Simulation summary

| Compound | Case | Theory | Remark | Result |
|---|---|---|---|---|
| AlN(10-10), with one NH2 on each top Al and one H on each top N | C atom (in C9H24HfN3; bonded to 3 H and N; one of 3 alike) of the adsorbed product of the step N-H* + Hf(NEtMe)4 → N-Hf(NEtMe)3* + HNEtMe, coverage 1.08 per nm² | HSE06 ΔSCF on r2SCAN+rVV10 geometries | not checked against measurements; the product may have lower forms | change in C 1s binding energy from its value for C bonded to 3 H and one N in tetrakis(ethylmethylamido)hafnium(IV) vapour -1.53 eV |
| bare amorphous InGaZnO4 | surface Zn atom (bonded to 3 O, and to N of the adsorbate; 1.6 Å below the adsorbate-free surface's top heavy atom) beside reacted Ti(NMe2)4 (split into C6H18N3Ti (on O and Zn) and C2H6N (on Ga)), coverage 0.86 per nm² | PBEsol ΔSCF on r2SCAN+rVV10 geometries | its lab check passed, but had no case like this; one small patch, and a learned potential made the glass; other products may be lower | Zn 2p3/2 BE shift from the substrate signal -0.05 eV |